DFT results

Nb2PdSn (P4/mmm, No. 123) was studied in r2SCAN (remark: elastically unstable), where its D_calc equals 9.64 g cm⁻³.
Within r²SCAN+rVV10, GaSn4Sb5 (R3m, No. 160) is found to have a D_calc of 5.10 g cm⁻³.
Within r²SCAN+rVV10, MnTe5 (Cmmm, No. 65) (remark: elastically unstable) is found to have a D_calc of 6.26 g cm⁻³.
ScNi2Al2 (P4/nmm) was studied in r2SCAN (remark: elastically unstable), where its D_calc equals 4.79 g cm⁻³.
Within r2SCAN, Ba2CuPtO6 (P-3m1, No. 164) is found to have a D_calc of 7.27 g cm⁻³.
CrSb2Se4 (C2/m, No. 12) was studied in r²SCAN+rVV10, where its D_calc equals 5.69 g cm⁻³.
Ir3PdGa4 (P4/mmm, No. 123) was studied in r2SCAN (remark: elastically unstable), where its D_calc equals 14.2 g cm⁻³.
Within r2SCAN, La3Rh8Bi (R3m, No. 160) is found to have a D_calc of 10.8 g cm⁻³.
SrYAuSe2S (Cmcm, No. 63) was studied in r2SCAN, where its D_calc equals 6.40 g cm⁻³.
Within r2SCAN, MgZr4InC2 (P-6m2, No. 187) is found to have a D_calc of 5.83 g cm⁻³.
Within r²SCAN+rVV10, TiS2 (titanium disulfide) (R-3m, No. 166) (remark: elastically unstable) is found to have a D_calc of 2.93 g cm⁻³. Experiment gives TiS2 (hexagonal, P-3m1) a density of 3.22 g/cm³.
Tm3Cu4Sn4 (Immm, No. 71) was studied in r2SCAN, where its D_calc equals 9.35 g cm⁻³.
PuO2 (Fm-3m) was studied in r2SCAN, where its D_calc equals 11.6 g cm⁻³. Experiment gives it a density of 11.46 g/cm³ (298 K).
Within r2SCAN, NiPt2 (Pnma, No. 62) is found to have a D_calc of 17.7 g cm⁻³.
Within r²SCAN+U, Bi3FeO6 (Cmc21, No. 36) is found to have a D_calc of 8.38 g cm⁻³.